Within r2SCAN, a copper atom occupying a manganese lattice site in L21 Co$_2$MnGa (1 of 8 replaced) is found to have a substitution energy of 0.83 eV. Sn substituting for Al (site 1 of 3) in Cu3GaAl2Se6 (C2) (1 in 8) was studied in vdW-DF-C09 (remark: doubtful: it includes the strain energy of another functional's geometry), where its substitution energy equals 2.03 eV. A cadmium atom occupying a magnesium lattice site in Cu1 Mg1 Y1 (C2/m) (1 of 12 replaced) was studied in PET-OMAD-S (machine-learned potential), where its substitution energy equals -0.41 eV. A bismuth atom occupying a tin lattice site in Ge5 Se5 Sn1 Te1 (P3m1) (1 of 4 replaced) was studied in TM (remark: doubtful: it includes the strain energy of another functional's geometry), where its substitution energy equals 0.71 eV. Ta substituting for Nb (4-fold site) in Nb3S (C2) (1 in 24) was studied in vdW-DF-C09 (remark: doubtful: it includes the strain energy of another functional's geometry), where its substitution energy equals 0.35 eV. Within MACE-MPA-0 (machine-learned potential), a lithium atom occupying a gallium lattice site (site 2 of 3) in Ga4 La2 Sn1 Zn3 (C222) (1 of 12 replaced) is found to have a substitution energy of 0.38 eV. A bromine atom occupying a sulfur lattice site (site 3 of 3) in Hf1 S3 Te1 Zr1 (P$\bar{3}$m1) (1 of 18 replaced) was studied in r²SCAN+D3(BJ), where its substitution energy equals 0.34 eV. Sn substituting for Fe in cubic perovskite SrFeO3 (Pm-3m) (1 in 7) was studied in PBEsol (remark: doubtful: two programs disagree under PBEsol), where its substitution energy equals -0.05 eV. A silver atom occupying a zinc lattice site in β-ZnC$_2$O$_4$ (1 of 4 replaced) was studied in LDA (remark: doubtful: it includes the strain energy of another functional's geometry), where its substitution energy equals 3.52 eV. Within r²SCAN+rVV10, In substituting for Mg in MgVO3 (Cmcm) (1 in 6) is found to have a substitution energy of 4.55 eV. Within mBEEF, a silicon atom occupying a phosphorus lattice site (site 2 of 2) in H3 O6 P2 Rb1 (P$\bar{1}$) (1 of 4 replaced) (remark: doubtful: it includes the strain energy of another functional's geometry) is found to have a substitution energy of 1.03 eV. A sulfur atom occupying a tellurium lattice site (site 1 of 2) in Se4 Ta2 Te2 W1 (P3m1) (1 of 8 replaced) was studied in rVV10, where its substitution energy equals -1.35 eV. An indium atom occupying an aluminum lattice site in Ag5 Al2 (P$\bar{1}$) (1 of 8 replaced) was studied in r2SCAN, where its substitution energy equals 0.13 eV. A gold atom occupying a titanium lattice site in MgAgAs-type TiPtGe (1 of 8 replaced) was studied in HSE06 (remark: doubtful: it includes the strain energy of another functional's geometry), where its substitution energy equals 4.76 eV. A strontium atom occupying an indium lattice site in InTe-II (1 of 16 replaced) was studied in PET-OMat-S (machine-learned potential), where its substitution energy equals -2.09 eV. An arsenic atom occupying a selenium lattice site in Cd1 Hg3 Se4 (I$\bar{4}$2m) (1 of 16 replaced) was studied in LDA (remark: doubtful: it includes the strain energy of another functional's geometry), where its substitution energy equals 1.21 eV. Within r2SCAN, a magnesium atom occupying an indium lattice site (next to 2 As and 2 P) in As3 Ga4 In2 P3 (P1) (1 of 4 replaced) (remark: doubtful) is found to have a substitution energy of -0.06 eV. An aluminum atom occupying a platinum lattice site in 1T-PtSe$_2$ (P$\bar{3}$m1) (1 of 9 replaced) was studied in HSE06 (remark: doubtful: it includes the strain energy of another functional's geometry), where its substitution energy equals -0.79 eV. Within LDA, a rhodium atom occupying a copper lattice site (next to 8 Cu) in D03 Cu$_3$Al (1 of 24 replaced) (remark: doubtful: it includes the strain energy of another functional's geometry) is found to have a substitution energy of -0.54 eV. Within PBEsol+D3, a strontium atom occupying a lanthanum lattice site (site 1 of 2) in cubic La$_2$O$_3$ (1 of 16 replaced) is found to have a substitution energy of 3.47 eV. A germanium atom occupying an arsenic lattice site (site 1 of 2) in As3 Ga4 Sb1 (Pmm2) (1 of 12 replaced) was studied in SCAN+rVV10 (remark: doubtful: it includes the strain energy of another functional's geometry), where its substitution energy equals 0.92 eV. Within HSE06, a cadmium atom occupying a copper lattice site in Cu2 Hf3 Zn3 (P$\bar{6}$2m) (1 of 6 replaced) (remark: doubtful: it includes the strain energy of another functional's geometry) is found to have a substitution energy of 0.87 eV. P substituting for S (site 2 of 4) in Mo3SnS4Se4 (P3m1) (1 in 12) was studied in rVV10, where its substitution energy equals 1.43 eV. A tantalum atom occupying a scandium lattice site in Ni1 Sc1 Zn4 (Pmma) (1 of 4 replaced) was studied in optB88-vdW (remark: doubtful: it includes the strain energy of another functional's geometry), where its substitution energy equals 1.92 eV. A palladium atom occupying an iridium lattice site in L12 TaIr$_3$ (Pm$\bar{3}$m) (1 of 24 replaced) was studied in PBEsol, where its substitution energy equals 0.50 eV. A zinc atom occupying an indium lattice site (site 2 of 2) in Cl6 Cs1 In2 Y1 (R3) (1 of 6 replaced) was studied in r2SCAN (remark: doubtful: it includes the strain energy of another functional's geometry), where its substitution energy equals 1.28 eV. An iron atom occupying a nickel lattice site in Ni3 Si1 (P6$_3$/mmc) (1 of 18 replaced) was studied in r2SCAN, where its substitution energy equals 0.52 eV. A germanium atom occupying a cadmium lattice site in Cd1 Te1 (1 of 16 replaced) was studied in r2SCAN, where its substitution energy equals 1.80 eV. Within LDA, a gallium atom occupying a rhodium lattice site in F1 P1 Rh1 Sr1 (P4/nmm) (1 of 8 replaced) (remark: doubtful: it includes the strain energy of another functional's geometry) is found to have a substitution energy of 1.59 eV. A silver atom occupying a manganese lattice site in Al6 Mn1 (Cmcm) (1 of 6 replaced) was studied in LDA (remark: doubtful: it includes the strain energy of another functional's geometry), where its substitution energy equals 1.88 eV. Within LDA, an iron atom occupying a nickel lattice site (site 2 of 2) in alpha-NiMoO$_4$ (1 of 4 replaced) (remark: doubtful: it includes the strain energy of another functional's geometry) is found to have a substitution energy of -0.80 eV. A scandium atom occupying a titanium lattice site (next to 3 In, 8 Pd and 3 Ti) in In1 Pd3 Ti2 (P$\bar{3}$m1) (1 of 12 replaced) was studied in GAM, where its substitution energy equals -0.79 eV.